Q: What does r2SCAN+rVV10 give for the PbLaS(103) surface (space group #129) (remark: perhaps lowered by a distortion)?
A: The surface energy σ is 0.71 J/m².

Q: What does r2SCAN+rVV10 give for the (0001) surface of Cs2InGaF6 (space group R-3m)?
A: The surface energy σ is 0.15 J/m².

Task: estimate the DFT-r2SCAN result for the (11-1) surface of Sr3La2Te2O12 (space group P21/c) (remark: perhaps lowered by a distortion).
Answer: surface energy σ 0.88 J/m²

Task: estimate the DFT-r2SCAN result for the Sc₅Ir₄Ga(010) surface (space group #65).
Answer: surface energy σ 1.76 J/m²

Task: estimate the DFT-r2SCAN result for the Mn₃N(101̄0) surface (space group #182).
Answer: surface energy σ 1.48 J/m²

Q: What does r2SCAN+rVV10 give for the (101) surface of K3SbO4 (space group P-1)?
A: The surface energy σ is 0.52 J/m².

Q: What does DFT-r2SCAN give for the Cs₄Rb₈Cu₁₂SbO₄(AsO₄)₇(101̄1) surface (space group #160)?
A: The surface energy σ is 0.37 J/m².

Q: What does DFT-r2SCAN give for the Sr₁₂GdBi₁₀Cu₁₂ScS₃₆(111̄) surface (space group #6) (remark: perhaps lowered by a distortion)?
A: The surface energy σ is 0.51 J/m².

Task: estimate the DFT-r2SCAN result for the (310) surface of MgPd4 (space group I4/m).
Answer: surface energy σ 1.64 J/m²

Q: What does DFT-r2SCAN give for the VN(101̄3) surface (space group #194)?
A: The surface energy σ is 2.73 J/m².

Q: What does DFT-r2SCAN give for the NbO₂(100) surface (space group #33) (remark: may be polar)?
A: The surface energy σ is 1.31 J/m².

Task: estimate the r2SCAN+rVV10 result for the MgPt₃(110) surface (space group #139).
Answer: surface energy σ 2.18 J/m²

Task: estimate the r2SCAN+D4 result for the Ta₅Se₂(001) surface (space group #139).
Answer: surface energy σ 0.20 J/m²

Q: What does DFT-r2SCAN give for the (10-10) surface of Sr3HfGe2O9 (space group P-3m1)?
A: The surface energy σ is 0.96 J/m².

Q: What does DFT-r2SCAN give for the AgBiCu₁₅Ga₈Al₇Te₃₂(111) surface (space group #81) (remark: may be polar)?
A: The surface energy σ is 0.48 J/m².

Task: estimate the DFT-r2SCAN result for the VW(116) surface (space group #74).
Answer: surface energy σ 3.48 J/m²

Task: estimate the DFT-r2SCAN result for the La₃Mg₄Cd₄Hf₂Ta₃O₂₄(100) surface (space group #1).
Answer: surface energy σ 1.32 J/m²

Task: estimate the r2SCAN+rVV10 result for the (011) surface of MgSb2 (space group Immm).
Answer: surface energy σ 0.44 J/m²

Q: What does DFT-r2SCAN give for the ZnWN₂(101̄7) surface (space group #160)?
A: The surface energy σ is 2.09 J/m².

Task: estimate the DFT-r2SCAN result for the Ni₈Al₂Si(201) surface (space group #123).
Answer: surface energy σ 2.40 J/m²

Q: What does r2SCAN+rVV10 give for the Bi₂Sn₄SiO₁₃(201̄) surface (space group #15)?
A: The surface energy σ is 1.19 J/m².

Q: What does DFT-r2SCAN give for the Ca₃SiO(101̄4) surface (space group #166) (remark: may be polar)?
A: The surface energy σ is 0.97 J/m².

Task: estimate the r2SCAN+rVV10 result for the Ag₂Mg₇SnTe₁₀(110) surface (space group #3).
Answer: surface energy σ 0.46 J/m²

Task: estimate the r2SCAN+rVV10 result for the K₃LaF₆(110) surface (space group #206).
Answer: surface energy σ 0.45 J/m²